First-principles data

We ran r²SCAN+rVV10 on triclinic C$_{13}$H$_{14}$N$_6$O$_6$ (P$\bar{1}$) and found that its H–O nearest-neighbor distance is 0.99 Å, its H–N nearest-neighbor distance is 1.03 Å, its C–H nearest-neighbor distance is 1.08 Å, its C–O nearest-neighbor distance is 1.22 Å, its nearest-neighbour N–N distance is 1.32 Å and its C–N nearest-neighbor distance is 1.34 Å.